Simulation summary

TaW3S2Se6 [P-6m2, no. 187], Sb-on-Se substitution (SbSe) (site 2 of 3), 4.17% Sb by mBEEF -> density of states within about 0.4 eV of the Fermi level 0.290 states/eV per atom
MoSi2-type Au2Al [I4/mmm, no. 139], In-on-Al substitution (InAl), 1 in 9 by DFT (PBEsol) -> density of states within about 0.4 eV of the Fermi level 0.245 states/eV per atom
Au3SnSb2 [I4/mmm], neutral Au vacancy (next to 2 Sb and 4 Sn), 30-atom cell by DFT (PBEsol) -> density of states within about 0.4 eV of the Fermi level 0.453 states/eV per atom
rutile VO2 by TPSS -> density of states within about 0.4 eV of the Fermi level 0.480 states/eV per atom, spin polarisation near the Fermi level 99.46 %, largest spin moment on one atom 0.874 μB
Ta2Ru [Cmcm, no. 63], neutral Ru-site vacancy (VRu), 36-atom cell by HSE06 hybrid DFT -> density of states within about 0.4 eV of the Fermi level 0.458 states/eV per atom
Nb5WC3 [P3m1, no. 156], vanadium-on-W substitution, 1 in 4 by HSE06 hybrid DFT -> density of states within about 0.4 eV of the Fermi level 0.292 states/eV per atom
LaMo2Si2C [P4/mmm, no. 123] by DFT (PBEsol) -> density of states within about 0.4 eV of the Fermi level 0.513 states/eV per atom
TaMoCo4Pt2 [Amm2, no. 38], neutral antisite Pt on the Ta sublattice (PtTa), 32-atom cell by BEEF-vdW -> density of states within about 0.4 eV of the Fermi level 0.912 states/eV per atom, spin polarisation near the Fermi level -22.63 %, net spin moment of the cell 14.52 μB, largest spin moment on one atom 1.212 μB